Calculated properties

Compound; Space group; System; Functional; Remark; Result
Y2ZnIn; P4/mmm; +2.4% uniaxial strain along [001]; r2SCAN; -; "density of states within about 0.2 eV of the Fermi level 0.654 states/eV per atom; mean Fermi velocity 3.731 10⁵ m/s; energy relative to the unstrained cell 2.196 meV/atom; uniaxial stress, positive in tension 1.196 GPa"
Mo3Ge; P4/mmm; -; WC; -; "density of states within about 0.2 eV of the Fermi level 1.057 states/eV per atom; mean Fermi velocity 3.825 10⁵ m/s"
MoAs2; C2/m; +1.6% biaxial strain in the (001) plane, other dimensions held; r2SCAN+SOC; -; density of states within about 0.2 eV of the Fermi level 0.371 states/eV per atom
SrNiAuAg; R3m; -; HSE12; -; "density of states within about 0.2 eV of the Fermi level 0.327 states/eV per atom; mean Fermi velocity 8.022 10⁵ m/s"
HfNiSi4; R-3m; -; HSE12s; doubtful: the average over energy may be far from the value at the Fermi level itself, and can even change the other way; density of states within about 0.2 eV of the Fermi level 0.275 states/eV per atom
In2Te; Cmcm; +1% biaxial strain in the (100) plane; r2SCAN; -; "density of states within about 0.2 eV of the Fermi level 0.347 states/eV per atom; energy relative to the unstrained cell 1.050 meV/atom; mean in-plane stress, positive in tension 0.533 GPa"
Bi4Se2S; R-3m; at 4.5 GPa; LDA; -; density of states within about 0.2 eV of the Fermi level 0.100 states/eV per atom
GdPdZn2Al; Imm2; -; BEEF-vdW; -; "density of states within about 0.2 eV of the Fermi level 0.688 states/eV per atom; spin polarisation near the Fermi level -18.27 %; largest spin moment on one atom 6.747 μB"
D019 Ti3Sn; P63/mmc; -; HSE06; -; density of states within about 0.2 eV of the Fermi level 0.792 states/eV per atom
Sr2In; I4/mmm; -; HSE06; -; "density of states within about 0.2 eV of the Fermi level 0.693 states/eV per atom; mean Fermi velocity 5.506 10⁵ m/s"
HfAg2; P4/nmm; -; rev-vdW-DF2; doubtful; density of states within about 0.2 eV of the Fermi level 0.367 states/eV per atom
ZrNi2Si2; I4/mmm; +1.5% uniaxial strain along [001]; r2SCAN; -; "density of states within about 0.2 eV of the Fermi level 0.585 states/eV per atom; Drude plasma energy (mean over directions) 5.222 eV; Drude plasma energy (in the basal plane) 4.521 eV; Drude plasma energy (along c) 6.398 eV; resistivity times mean free path, ρλ (mean over directions) 9.845 10⁻¹⁶ Ω m²; resistivity times mean free path, ρλ (in the basal plane) 11.99 10⁻¹⁶ Ω m²"